DFT results

At the r²SCAN level, the (01-11) face of ScTi2Ru3 in P-3m1, No. 164 shows a work function Φ of 3.87 eV.

At the Boltzmann equation in PET-MAD, on a structure that the potential relaxed and DFT didn't level, GaBO3 (gallium borate) in R-3c, No. 167 (temperature: 300) shows an average κ_L at 300 K (MLIP, BTE) of 15.39 W/mK, a phonon thermal conductivity in the direction of highest conductivity at 300 K from Boltzmann transport calculations with an ML potential of 16.27 W/mK, a MLIP-BTE phonon thermal conductivity at 300 K, minimised over all directions of 14.95 W/mK, a lattice thermal conductivity anisotropy ratio κ_max/κ_min at 300 K (BTE, machine-learned potential) of 1.09, an average lattice thermal conductivity without isotope scattering at 300 K from the Boltzmann transport equation with a machine-learned interatomic potential of 15.69 W/mK and an average fractional linewidth Γ/ω at T = 300 K from the phonon BTE with an ML potential of 1.20 %.

According to r²SCAN+rVV10, α-GeSe in Pnma (no spin) has a formation enthalpy of -0.21 eV per atom. As measured, GeSe (Pnma) has a formation enthalpy of -50.3 kJ/mol, or -0.26066 eV/atom (298.15 K).

At the GGA-PBEsol level, Co3P (tricobalt phosphide) in P4/nmm, No. 129 (remark: the magnetic order is undecided) shows a net magnetization of 0.43 Bohr magnetons per atom.

According to r²SCAN+U, Ti5Ge3O16 in P-4m2, No. 115 has a K_0 of 199 GPa.

According to r²SCAN+rVV10, the (100) face of Ga4Se3 in Pnnm, No. 58 has an ionization energy of 5.03 eV.

At the r²SCAN level, Ni2BeSi3 in P-4m2, No. 115 shows a formation enthalpy of -0.36 eV per atom.

According to r²SCAN, CaBi2O6 in P-31m has a formation enthalpy of -1.48 eV per atom.

At the r²SCAN+U level, CsCuO in Ibca, No. 73 shows a net magnetization of 0.00 Bohr magnetons per atom.

According to r²SCAN+U, Cs4CoTiO6 in Amm2, No. 38 has a net magnetization of 0.00 Bohr magnetons per atom.

At the r²SCAN level, Zn2Ga2O5 in Cm, No. 8 shows a shear modulus μ of 28 GPa and a Young's modulus of 74 GPa.

At the HSE06 level, ZnThN2 in R-3m, No. 166 shows a computed electronic band gap of 3.05 eV.

According to r²SCAN, Ba3MoN4 in P-421c has a formation enthalpy of -0.94 eV per atom.

According to r²SCAN+rVV10, the (10-17) face of Sn3Sb4 in R-3m, No. 166 has a γ_surf of 0.51 J/m2.

At the LDA level, the (101) surface of BaPt2B2 in I4/mmm shows a work function Φ of 4.69 eV.

According to r²SCAN, CaGa2AlON3 in P63mc (temperature: 300) has a lattice thermal conductivity along the c axis at 300 K (BTE, r2SCAN) of 28.12 W/mK.